| compound | space group | case | functional | theoretical band gap [eV] | experiment |
|---|---|---|---|---|---|
| krypton (Kr) | P63/mmc | under 0.5 GPa | DD-RSH-CAM | 12.2 | Kr (solid, Fm-3m) at ambient pressure: band gap = 11.6 eV (single crystal) |
| NaMoGa2F6 | Fm-3m | - | mBJ | 2.5 | - |
| ordered CuIn0.5Al0.5O2 | P2/m | - | r²SCAN | 1.4 | - |
| ordered Sr0.75Ca0.25Se | Pm-3m | shear strain of +3.38% between the [110] and [001] directions | HSE06@PBE | 3.0 | - |
| rhombohedral graphite (carbon) | - | +0.75% uniaxial deformation along [11-20] | r2SCAN+rVV10 | 0.0 | unstrained C (diamond): band gap = 5.5 eV (indirect, CVD diamond, EELS) |
| BaTi2AlO6 | Cm | -2% uniaxial deformation along [001] | HSE | 1.7 | - |
| Co3Ni3Ge2Si4 | Pm | at 16 GPa | BEEF-vdW | 0.0 | - |
| Nb3VC3 | R3m | - | MS-PBEl | 0.0 | - |
| ordered ZnS0.6Se0.4 | R3m | - | mBJ | 3.0 | - |
| CsRbBi2O5 | P1 | - | WC | 1.3 | - |
| Pd2Au3CuIn3 | P-62m | under 5 GPa | r²SCAN | 0.0 | - |
| CdClI | Cm | Cm configuration, 50% heteroatomic pairs | DD-r2SCANH | 3.8 | - |